Relaxed structures from a DFT study of NF3 adsorbed on bare monoclinic HfO2(001)

They can include metastable forms and reference structures, such as a clean host or a free molecule. Learned potentials proposed many of the starting structures, and made any amorphous part.

A slab (3 F, 32 Hf, 1 N and 64 O atoms), relaxed in r2SCAN+rVV10 with the first 24 atoms held:
100
Lattice="10.179 0 0 0 10.3684 0 0 0 27" pbc="T T F"
O 4.043 3.686 5
O 9.132 3.686 5
O 4.043 8.87 5
O 9.132 8.87 5
O 1.29 1.035 5.263
O 6.38 1.035 5.263
O 1.29 6.219 5.263
O 6.38 6.219 5.263
Hf 2.806 4.949 5.895
Hf 7.896 4.949 5.895
Hf 2.806 10.133 5.895
Hf 7.896 10.133 5.895
Hf 0.106 2.399 6.099
Hf 5.196 2.399 6.099
Hf 0.106 7.583 6.099
Hf 5.196 7.583 6.099
O 1.55 3.67 6.667
O 6.64 3.67 6.667
O 1.55 8.854 6.667
O 6.64 8.854 6.667
O 3.633 1.3 6.998
O 8.723 1.3 6.998
O 3.633 6.484 6.998
O 8.723 6.484 6.998
O 3.924 3.965 7.595
O 9.014 3.967 7.595
O 3.923 9.151 7.599
O 9.016 9.15 7.594
O 0.875 1.599 7.984
O 5.963 1.601 7.986
O 0.875 6.785 7.984
O 5.965 6.783 7.983
Hf 2.46 2.817 8.474
Hf 7.551 2.818 8.472
Hf 2.458 8.003 8.476
Hf 7.552 8.001 8.471
Hf 4.744 0.24 8.818
Hf 9.836 0.239 8.818
Hf 4.744 5.425 8.814
Hf 9.834 5.425 8.816
O 1.227 4.179 9.293
O 6.314 4.176 9.294
O 1.23 9.364 9.298
O 6.32 9.366 9.289
O 3.198 1.324 9.727
O 8.289 1.325 9.725
O 3.199 6.509 9.725
O 8.288 6.509 9.723
O 3.583 3.864 10.215
O 8.671 3.867 10.211
O 3.586 9.052 10.222
O 8.679 9.052 10.21
O 0.468 1.015 10.646
O 0.47 6.202 10.641
O 5.555 6.195 10.638
O 5.553 1.008 10.651
Hf 2.039 4.953 11.121
Hf 7.127 4.952 11.118
Hf 2.047 10.144 11.128
Hf 7.129 10.131 11.118
Hf 4.319 2.372 11.469
Hf 9.406 2.372 11.462
Hf 4.325 7.555 11.465
Hf 9.42 7.564 11.464
O 0.808 3.599 11.948
O 5.925 8.753 11.936
O 5.907 3.59 11.954
O 0.831 8.779 11.956
O 7.938 1.224 12.343
O 2.855 6.415 12.345
O 7.951 6.413 12.338
O 2.857 1.233 12.35
O 3.146 3.896 12.937
O 8.24 3.891 12.936
O 8.253 9.072 12.931
O 3.16 9.092 12.967
O 0.127 1.526 13.268
O 5.227 1.522 13.288
O 0.148 6.713 13.27
O 5.238 6.684 13.26
Hf 1.578 2.793 13.829
Hf 6.674 2.801 13.835
Hf 6.699 7.944 13.816
Hf 1.589 7.99 13.842
Hf 9.055 0.244 14.043
Hf 3.968 5.428 14.044
Hf 9.081 5.42 14.037
Hf 3.991 0.249 14.089
O 5.517 9.293 14.645
O 5.48 4.149 14.681
O 0.404 4.158 14.682
O 0.391 9.345 14.678
O 2.688 1.506 14.931
O 7.814 1.508 14.941
O 2.74 6.697 14.941
O 7.84 6.665 14.941
N 4.774 0.766 16.602
F 5.962 0.383 17.139
F 4.575 1.995 17.162
F 3.867 10.337 17.279

A slab (3 F, 32 Hf, 1 N and 64 O atoms), relaxed in r2SCAN+rVV10 with the first 24 atoms held:
100
Lattice="10.179 0 0 0 10.3684 0 0 0 27" pbc="T T F"
O 4.043 3.686 5
O 9.132 3.686 5
O 4.043 8.87 5
O 9.132 8.87 5
O 1.29 1.035 5.263
O 6.38 1.035 5.263
O 1.29 6.219 5.263
O 6.38 6.219 5.263
Hf 2.806 4.949 5.895
Hf 7.896 4.949 5.895
Hf 2.806 10.133 5.895
Hf 7.896 10.133 5.895
Hf 0.106 2.399 6.099
Hf 5.196 2.399 6.099
Hf 0.106 7.583 6.099
Hf 5.196 7.583 6.099
O 1.55 3.67 6.667
O 6.64 3.67 6.667
O 1.55 8.854 6.667
O 6.64 8.854 6.667
O 3.633 1.3 6.998
O 8.723 1.3 6.998
O 3.633 6.484 6.998
O 8.723 6.484 6.998
O 3.924 3.966 7.596
O 9.013 3.967 7.597
O 3.924 9.15 7.596
O 9.014 9.15 7.595
O 0.876 1.599 7.984
O 5.965 1.599 7.983
O 0.875 6.783 7.984
O 5.965 6.782 7.984
Hf 2.46 2.818 8.473
Hf 7.55 2.817 8.473
Hf 2.46 8.002 8.474
Hf 7.551 8.001 8.473
Hf 4.745 0.24 8.816
Hf 9.835 0.24 8.817
Hf 4.744 5.424 8.817
Hf 9.834 5.425 8.818
O 1.226 4.177 9.296
O 6.314 4.175 9.297
O 1.227 9.362 9.296
O 6.316 9.361 9.293
O 3.2 1.325 9.724
O 8.29 1.325 9.724
O 3.2 6.51 9.725
O 8.289 6.51 9.725
O 3.583 3.867 10.215
O 8.673 3.867 10.216
O 3.585 9.052 10.217
O 8.676 9.051 10.213
O 0.469 1.016 10.643
O 5.559 1.015 10.641
O 0.469 6.201 10.643
O 5.557 6.198 10.644
Hf 7.127 4.949 11.123
Hf 2.04 4.953 11.122
Hf 2.041 10.138 11.123
Hf 7.13 10.136 11.119
Hf 4.323 2.373 11.465
Hf 9.411 2.374 11.466
Hf 4.325 7.559 11.466
Hf 9.414 7.56 11.467
O 0.816 3.596 11.954
O 5.907 3.592 11.958
O 0.823 8.777 11.956
O 5.914 8.774 11.951
O 2.861 1.225 12.343
O 7.948 1.222 12.343
O 2.86 6.412 12.344
O 7.951 6.407 12.343
O 3.151 3.893 12.943
O 8.238 3.886 12.945
O 8.248 9.071 12.938
O 3.156 9.079 12.95
O 0.143 1.523 13.27
O 5.231 1.52 13.268
O 0.144 6.707 13.273
O 5.233 6.709 13.271
Hf 1.584 2.797 13.837
Hf 6.672 2.79 13.844
Hf 1.589 7.979 13.84
Hf 6.683 7.975 13.836
Hf 9.068 0.241 14.041
Hf 3.977 5.429 14.043
Hf 9.066 5.425 14.043
Hf 3.981 0.244 14.054
O 0.402 4.158 14.679
O 5.499 4.167 14.677
O 0.405 9.341 14.677
O 5.507 9.342 14.67
O 2.729 1.508 14.934
O 7.834 1.503 14.938
O 2.741 6.69 14.941
O 7.832 6.687 14.94
N 5.141 1.898 16.698
F 4.63 0.692 17.175
F 4.251 2.805 17.206
F 6.231 2.081 17.509

A slab (3 F, 32 Hf, 1 N and 64 O atoms), relaxed in r2SCAN+rVV10 with the first 24 atoms held:
100
Lattice="10.179 0 0 0 10.3684 0 0 0 27" pbc="T T F"
O 4.043 3.686 5
O 9.132 3.686 5
O 4.043 8.87 5
O 9.132 8.87 5
O 1.29 1.035 5.263
O 6.38 1.035 5.263
O 1.29 6.219 5.263
O 6.38 6.219 5.263
Hf 2.806 4.949 5.895
Hf 7.896 4.949 5.895
Hf 2.806 10.133 5.895
Hf 7.896 10.133 5.895
Hf 0.106 2.399 6.099
Hf 5.196 2.399 6.099
Hf 0.106 7.583 6.099
Hf 5.196 7.583 6.099
O 1.55 3.67 6.667
O 6.64 3.67 6.667
O 1.55 8.854 6.667
O 6.64 8.854 6.667
O 3.633 1.3 6.998
O 8.723 1.3 6.998
O 3.633 6.484 6.998
O 8.723 6.484 6.998
O 3.932 3.963 7.562
O 9.028 3.969 7.567
O 3.919 9.149 7.593
O 9.012 9.157 7.601
O 0.873 1.581 7.997
O 5.965 1.591 7.986
O 0.878 6.781 7.983
O 5.966 6.787 7.981
Hf 2.476 2.801 8.451
Hf 7.577 2.797 8.452
Hf 2.463 7.994 8.479
Hf 7.548 8.006 8.479
Hf 4.759 0.221 8.822
Hf 9.826 0.232 8.848
Hf 4.745 5.415 8.797
Hf 9.84 5.416 8.809
O 6.334 4.174 9.248
O 1.234 4.177 9.273
O 6.316 9.35 9.31
O 1.188 9.307 9.362
O 3.179 1.288 9.727
O 8.263 1.292 9.745
O 3.198 6.49 9.721
O 8.287 6.491 9.731
O 3.602 3.841 10.115
O 8.714 3.826 10.13
O 3.568 9.03 10.189
O 8.664 9.031 10.211
O 5.556 1.002 10.644
O 5.561 6.192 10.632
O 0.449 1.018 10.679
O 0.476 6.222 10.667
Hf 7.173 4.946 11.033
Hf 2.053 4.919 11.076
Hf 2.046 10.152 11.11
Hf 7.159 10.18 11.149
Hf 4.338 2.397 11.428
Hf 9.408 2.407 11.527
Hf 4.34 7.55 11.469
Hf 9.38 7.553 11.496
O 5.93 3.597 11.88
O 0.861 3.568 11.956
O 5.857 8.855 11.967
O 0.595 9.054 12.15
O 2.811 1.286 12.331
O 2.791 6.419 12.347
O 7.897 6.412 12.338
O 7.945 1.252 12.431
O 3.238 3.884 12.709
O 8.259 3.945 12.695
O 3.129 9.06 12.816
O 8.232 8.989 12.863
O 5.204 1.601 13.276
O 0.088 6.713 13.336
O 5.16 6.764 13.285
O 0.16 1.579 13.418
Hf 1.825 2.719 13.808
Hf 6.697 2.94 13.753
Hf 1.75 7.769 13.809
Hf 6.594 8.038 13.842
Hf 9.66 10.136 13.78
Hf 4.014 0.191 13.972
Hf 8.84 5.463 14.034
Hf 3.922 5.331 14.052
F 0.366 4.201 14.482
O 5.525 4.263 14.52
O 5.424 9.355 14.728
O 0.797 9.184 14.81
O 2.713 1.294 14.9
O 7.746 6.807 14.925
O 2.841 6.718 15
F 8.06 3.858 15.152
F 2.762 3.978 15.187
O 8.333 0.064 15.365
O 6.839 1.556 15.494
N 7.397 0.611 16.049

A slab (32 Hf and 64 O atoms), relaxed in r2SCAN+rVV10 with the first 24 atoms held:
96
Lattice="10.179 0 0 0 10.3684 0 0 0 27" pbc="T T F"
O 4.043 3.686 5
O 9.132 3.686 5
O 4.043 8.87 5
O 9.132 8.87 5
O 1.29 1.035 5.263
O 6.38 1.035 5.263
O 1.29 6.219 5.263
O 6.38 6.219 5.263
Hf 2.806 4.949 5.895
Hf 7.896 4.949 5.895
Hf 2.806 10.133 5.895
Hf 7.896 10.133 5.895
Hf 0.106 2.399 6.099
Hf 5.196 2.399 6.099
Hf 0.106 7.583 6.099
Hf 5.196 7.583 6.099
O 1.55 3.67 6.667
O 6.64 3.67 6.667
O 1.55 8.854 6.667
O 6.64 8.854 6.667
O 3.633 1.3 6.998
O 8.723 1.3 6.998
O 3.633 6.484 6.998
O 8.723 6.484 6.998
O 3.924 3.969 7.586
O 9.016 3.961 7.601
O 3.935 9.141 7.585
O 9.012 9.164 7.578
O 0.873 1.602 8
O 5.98 1.573 7.972
O 0.867 6.782 7.994
O 5.963 6.779 7.974
Hf 2.475 2.803 8.473
Hf 7.561 2.796 8.471
Hf 2.477 7.981 8.464
Hf 7.555 7.992 8.457
Hf 4.765 0.212 8.822
Hf 9.826 0.24 8.821
Hf 4.721 5.439 8.806
Hf 9.853 5.403 8.833
O 1.231 4.149 9.32
O 6.313 4.181 9.265
O 1.236 9.363 9.279
O 6.298 9.292 9.364
O 3.217 1.299 9.716
O 8.282 1.295 9.726
O 3.154 6.461 9.684
O 8.283 6.492 9.713
O 8.7 9.033 10.134
O 8.677 3.833 10.219
O 3.602 3.853 10.19
O 3.602 9.027 10.191
O 5.604 1.04 10.607
O 5.559 6.247 10.635
O 0.444 0.984 10.715
O 0.434 6.159 10.683
Hf 7.121 4.948 11.037
Hf 2.068 4.983 11.115
Hf 2.031 10.062 11.079
Hf 7.194 10.16 11.136
Hf 4.408 2.389 11.42
Hf 9.384 7.603 11.433
Hf 9.431 2.395 11.567
Hf 4.425 7.641 11.559
O 5.931 3.61 11.899
O 0.87 8.637 11.877
O 0.828 3.675 12.056
O 5.82 9.06 12.17
O 2.805 1.271 12.283
O 2.894 6.452 12.311
O 7.85 6.467 12.286
O 7.898 1.288 12.37
O 8.326 9.097 12.725
O 3.241 3.903 12.892
O 8.253 3.939 12.942
O 3.114 9.101 12.855
O 5.205 1.515 13.269
O 5.234 6.869 13.328
O 0.112 1.654 13.393
O 0.034 6.665 13.417
Hf 1.875 2.467 13.564
Hf 6.723 2.757 13.829
Hf 1.615 7.89 13.792
Hf 8.614 5.678 13.918
Hf 3.996 0.16 14.039
Hf 4.088 5.456 14.008
Hf 6.66 8.353 14.116
Hf 9.013 0.119 14.196
O 5.584 4.212 14.633
O 0.577 9.36 14.555
O 7.977 1.796 14.935
O 2.696 6.538 14.914
O 2.785 1.439 14.954
O 7.465 6.703 14.986
O 5.091 9.269 14.959
O 7.798 9.451 15.256
